Calculated properties

According to DFT-PBEsol, Cd3Mg3S5Se [P3m1] has a volume of 24.2 Å³ per atom.